Calculated properties

Q: What does ωB97X-D3(BJ) give for gaseous Cu(hfac)(vtms)⁻ (doublet, anion of: (hexafluoroacetylacetonato)(vinyltrimethylsilane)copper)?
A: The smallest copper–oxygen internuclear separation (central atom to ligand) is 1.915 Å, the longest centre–ligand distance r_max(Cu–O) is 1.921 Å, the Cu(center)–C(ligand) distance is 1.990 Å, the θ_O-Cu-O is 103 °, the smallest O-Cu-vtms angle is 128 degrees and the largest O-Cu-vtms angle is 129 degrees.